Simulation summary

barium bismuth scandium sulfide (BaBi$_2$Sc$_2$S$_7$) (R32) / PBEsol / hole mass (harmonic mean over directions) 3.880 m_e